compound & system & theory & remark & base-10 logarithm of the per-site net rate in s⁻¹ at 150 °C, assuming no competing reactions & base-10 logarithm of the per-site net rate in s⁻¹ at 250 °C, assuming no competing reactions & base-10 logarithm of the per-site net rate in s⁻¹ at 350 °C, assuming no competing reactions \\
\hline
bare Ru(0001) slab & reaction Ru(EtCp)2 → C14H17Ru* + H* (by C-H scission; Ru(EtCp)2 = bis(ethylcyclopentadienyl)ruthenium) at a full inhibitor layer of pyridine (bound by pyridine → pyridine*; 2.5 per nm²), 10 Pa gas pressure, 1.57 nm² cell & transition-state theory on optB88-vdW//r2SCAN+rVV10 & not checked against measurements; assumes that the H is carried off; other bonds change too; the inhibitors move aside, over an unknown barrier; with estimated vibrations & -2.4 & -2.3 & -2.1 \\
amorphous Si3N4 with 4.3 NH2 and 4.3 NH per nm² & reaction N-H* + Ru(EtCp)2 → N-Ru(EtCp)* + EtCpH (Ru(EtCp)2 = bis(ethylcyclopentadienyl)ruthenium) at a full inhibitor layer of butyltrihydroxysilane (bound by Si(nBu)(OH)3 + NH2* → SiC4H11O3* + NH3; 3.4 per nm²), less one molecule per cell,, 1.16 nm² cell, gas at 10 Pa & transition-state theory on rev-vdW-DF2//r2SCAN+rVV10 & not checked against measurements; an unconfirmed saddle; its edge-sharing tetrahedra may be unusually reactive; one patch of a glass that a learned potential made; the reference layer relaxed to a lower form; the separated products may be too high; the slab has a lower form; with estimated vibrations & -29.6 & -24.2 & -20.5 \\